Simulation summary

La3Ga2CrO9 (P212121), ion: O, by: vacancy, directions: 3 | r2SCAN (on a learned potential's structures, which DFT didn't relax again where its forces were small, with any size correction from that potential's own relaxations) | migration barrier for O by vacancies in all three directions 0.53 eV
Ce6Cu2ZrO16 (Fddd), ion: O, by: vacancy, directions: 3 | r2SCAN+U (on a learned potential's structures, which DFT didn't relax again where its forces were small, with any size correction from that potential's own relaxations) (remark: here with no correction for the supercell's size) | migration barrier for O by vacancies in all three directions 0.41 eV
monoclinic wolframite-type copper(II) tungstate (P2/c) | r2SCAN+U (on a learned potential's structures, which DFT didn't relax again where its forces were small, with any size correction from that potential's own relaxations) | migration barrier for O by vacancies in all three directions 1.56 eV
Cu3Nb2O8 (P-1) | r2SCAN+U (on a learned potential's structures, which DFT didn't relax again where its forces were small, with any size correction from that potential's own relaxations) (remark: here with no correction for the supercell's size) | migration barrier for O by vacancies in all three directions 1.75 eV
Ba4Co3IO12 (Im-3), ion: O, by: vacancy, directions: 3 | r2SCAN+U (on a learned potential's structures, which DFT didn't relax again where its forces were small, with any size correction from that potential's own relaxations) | migration barrier for O by vacancies in all three directions 0.31 eV
Ac2Ti2O7 (Fd-3m), ion: O, by: vacancy, directions: 3 | r2SCAN+U (on a learned potential's structures, which DFT didn't relax again where its forces were small, with any size correction from that potential's own relaxations) (remark: here with no correction for the supercell's size) | migration barrier for O by vacancies in all three directions 0.21 eV
K7CuTa8O24 (P4mm), ion: O, by: vacancy, directions: 3 | r2SCAN+U (on a learned potential's structures, which DFT didn't relax again where its forces were small, with any size correction from that potential's own relaxations) (remark: here with no correction for the supercell's size) | migration barrier for O by vacancies in all three directions 1.05 eV
La2Cu2O5 (Pbam) | r2SCAN+U (on a learned potential's structures, which DFT didn't relax again where its forces were small, with any size correction from that potential's own relaxations) (remark: here with no correction for the supercell's size) | migration barrier for O by vacancies in all three directions 0.77 eV
BeO (beryllia) (Pm-3n), ion: O, by: vacancy, directions: 3 | r2SCAN (on a learned potential's structures, which DFT didn't relax again where its forces were small, with any size correction from that potential's own relaxations) | migration barrier for O by vacancies in all three directions 1.12 eV
RbBiO3 (Fd-3m), ion: O, by: vacancy, directions: 3 | r2SCAN (on a learned potential's structures, which DFT didn't relax again where its forces were small, with any size correction from that potential's own relaxations) | migration barrier for O by vacancies in all three directions 0.75 eV
La4FeGa3O12 (R-3c), ion: O, by: vacancy, directions: 3 | r2SCAN+U (on a learned potential's structures, which DFT didn't relax again where its forces were small, with any size correction from that potential's own relaxations) (remark: here with no correction for the supercell's size) | migration barrier for O by vacancies in all three directions 0.40 eV
lanthanum orthoferrite (LaFeO3), ion: O, by: vacancy, directions: 3 | r2SCAN+U (on a learned potential's structures, which DFT didn't relax again where its forces were small, with any size correction from that potential's own relaxations) | migration barrier for O by vacancies in all three directions 0.56 eV